DFT results

rock-salt NaF, -2% biaxial strain in the (001) plane by DFT (r2SCAN) (remark: doubtful) -> E<sub>strained</sub> − E<sub>unstrained</sub> 5.277 meV/atom
PbAl2S4 (Cccm), -2% biaxial strain in the (001) plane by DFT (PBEsol) -> E<sub>strained</sub> − E<sub>unstrained</sub> 6.128 meV/atom, average in-plane stress (tensile positive) -2.166 GPa